clean AlN(10-10) surface, reaction GeH4(g) → GeH3* + H* (dissociative adsorption; GeH3 goes to the Al atom and H to the N atom) at two top atoms that face each other across a trough (bare Al and bare N), 1.23 nm² cell by r2SCAN+rVV10 => d(Ge-Al) of the new bond, product 2.55 angstrom, d(H-N) of the new bond, product 1.02 angstrom